First-principles data

| compound | space group | method | result | expt. |
|---|---|---|---|---|
| CrSb2 | Pnnm | r²SCAN | calculated E_g (with SOC) 0.00 eV | band gap 0.16 eV (marcasite/loellingite type, 300 to 550 K, thermal gap, from slope Eg/2kT, resistivity vs temperature) |
| Y6CoIn2 | Fm-3m | r²SCAN | dip position in the reflection spectrum 450 nm; reflectance at the dip minimum 42 % | - |
| CsBiCdI6 | P312 | r2SCAN+rVV10 | energy above the hull (EAH) 61 meV per atom; atomisation energy per atom 2.31 eV atom⁻¹; mass per unit volume 4.56 g/cm³; energy of formation including the spin-orbit interaction -0.781 eV atom⁻¹ | - |
| TlCeP2S7 | P2_1/c | r2SCAN+rVV10 | formation energy per atom -0.9 eV atom⁻¹ | - |
| Cs3NaMn2I9 | P-3m1 | r2SCAN+U+rVV10 | d_NN(Mn–I) 2.79 Å; d_NN(Na–I) 3.05 Å; d_NN(Cs–I) 4.08 Å | - |
| Nb2V3W6 | C2/m | r²SCAN | average volume of niobium atoms by Bader partitioning 15.6 Å3; average volume of vanadium atoms by Bader partitioning 11.2 Å3; average volume of tungsten atoms by Bader partitioning 17.7 Å3 | - |
| CuMn2Fe3(PO4)6 | P1 | r2SCAN+U | m_h* (11° from b) 3.2 m0; hole effective mass at 6 degrees from the direction perpendicular to the ab plane 3.7 m0; hole mass 21° off [110] 19 m0 | - |
| Ba2Pt8P | Amm2 | r²SCAN | d_NN(Pt–P) 2.28 Å; Pt–Pt nearest-neighbor distance 2.69 Å; d_NN(Ba–Pt) 3.12 Å | - |